Simulation summary

| Formula | Symmetry | Case | Theory | Remark | Lattice strain Δd/d0 of the (0001) planes [%] |
|---|---|---|---|---|---|
| Bi2FeO6Sc | R3, #146 | +2% equibiaxial strain in (0001) | GGA-PBEsol | not the ground state | -1.507 |